* HfWC2 in Fd-3m: PW91 near-Fermi-level density of states (DOS, window half-width ≈ 0.4 eV) 0.334 states/eV per atom
* GdOs2C2 in Fddd: PBE+U largest local spin magnetic moment μ_spin 6.930 μB
* NiSe in P4/nmm: SevenNet-l3i5 (machine-learned potential) (remark: doubtful: it includes the strain energy of another functional's geometry) enthalpy of formation -0.2 eV/atom [observed: NiSe (phase not stated): formation enthalpy = -0.319 eV/atom (precipitated)]
* La2WO6 in I-42m: DFT (PBE) enthalpy of formation -3.0 eV/atom [observed: La2WO6 (phase not stated): formation enthalpy = -2807 kJ/mol]
* tetragonal YC2, +3% biaxial strain in the (100) plane, other dimensions held: DFT (PBE) near-Fermi-level density of states (DOS, window half-width ≈ 0.2 eV) 0.288 states/eV per atom, mean carrier speed at the Fermi energy 8.529 10⁵ m/s, average of the two in-plane principal stresses (tension taken as positive) 8.586 GPa
* Cu2MgHfSe4 in P-3m1: DFT (PBEsol) enthalpy of formation -0.5 eV/atom
* Hf2ZrGeO8 in Cm: PBE0 theoretical minimum direct band gap 6.321 eV
* CdPbSTe in R3m: PET-OMat-S (machine-learned potential) volume per atom 37 Å³ per atom
* Ba2PbHfO6 in P4/mmm: r2SCAN+rVV10 (remark: doubtful) directionally averaged hole effective mass (harmonic mean) 1.226 mₑ
* Hg2As3I in C2/c: PBEsol+D3 theoretical band gap Eg 0.6 eV
* Bi5SbSe2Te7 in P3m1: PET-OMat-S+D3(BJ) (machine-learned potential) bulk modulus K 38 GPa
* Au2BiGaO4 in P-3m1: r2SCAN meta-GGA conduction-band effective mass 0.46 mₑ
* Mg4TeSe3 in R3m, -3% biaxial strain in the (0001) plane: RPBE ΔE vs. the undeformed cell 13.06 meV per atom, average of the two in-plane principal stresses (tension taken as positive) -2.414 GPa
* Ru3NiSi4 in R3: LAK (remark: doubtful: it includes the strain energy of another functional's geometry) enthalpy of formation -0.5 eV/atom
* CuCr2S2Te2 in Cm: MACE-MPA-0 (machine-learned potential) G_VRH 26.17 GPa, Young's modulus (Voigt–Reuss–Hill average) 69.13 GPa, Poisson's ratio (Voigt–Reuss–Hill average) 0.321, polycrystalline longitudinal sound velocity 4.240 km/s, vt (polycrystal) 2.179 km/s, Debye temperature (elastic) 263.5 K
* MoS2, 2D sheet, +2.4% biaxial strain in its plane: RPBE lowest optical-branch frequency at the BZ center (negative for an imaginary mode) 260.7 cm⁻¹